bare Rh(111), W atom (bonded to 6 Cl, and to Rh of the surface) of intact adsorbed WCl6, coverage 1.01 per nm² | r2SCAN ΔSCF on r2SCAN+rVV10 geometries (remark: not checked against measurements; at best metastable, as a reacted form is lower; less sure for a transition metal in a compound) | XPS chemical shift of W 4f7/2 vs. W bonded to 6 Cl in WCl6(g) (adsorbate-free surface work function added): -5.57 eV | tungsten 4f7/2 chemical shift (initial-state part, relative to tungsten bonded to 6 Cl in WCl6 vapour, after adding the work function of the surface without adsorbates): -2.31 eV | final-state (FS) term of the W 4f7/2 CLS (ref. W bound to 6 Cl in WCl6 gas, adsorbate-free surface WF added): -3.26 eV
adsorbate-free Mo(110), W atom (in Cl3OW; bonded to O and 3 Cl, and to 2 Mo of the surface) of reacted WOCl4 (split into Cl3OW (on Mo) and Cl (on Mo)), adsorption density 0.89 nm⁻² | r2SCAN ΔSCF on r2SCAN+rVV10 geometries (remark: not checked against measurements; other products may be lower; less sure for a transition metal in a compound) | ΔBE(W 4f7/2) vs. W bonded to O and 4 Cl in WOCl4(g) (adsorbate-free surface work function added): -6.20 eV | initial-state part of the W 4f7/2 shift (relative to W bonded to O and 4 Cl in gaseous WOCl4, after adding the adsorbate-free surface's work function): -2.79 eV | final-state (screening) part of the W 4f7/2 shift (relative to W bonded to O and 4 Cl in gaseous WOCl4, after adding the adsorbate-free surface's work function): -3.41 eV